1. amorphous HfO2 with 6.7 OH per nm², reaction FC6H4NH2* → FC6H4NH2 at a full inhibitor layer of FC6H4NH2 (bound by FC6H4NH2 + OH* → C6H5NF* + H2O; 3.3 per nm²), 1.19 nm² cell: transition-state theory on optB88-vdW//r2SCAN+rVV10 (remark: r2SCAN+rVV10 missed its lab check on layers' densities and losses; one patch of a glass that a learned potential made; the saddle may be that of another motion) log10 of the net rate per site in s⁻¹, ignoring competing reactions (150 °C) 2.8, log10 of the net rate per site in s⁻¹, ignoring competing reactions (250 °C) 5.7, log10 of the net rate per site in s⁻¹, ignoring competing reactions (350 °C) 7.6, log10 of the net rate per site in s⁻¹, ignoring competing reactions (450 °C) 9.0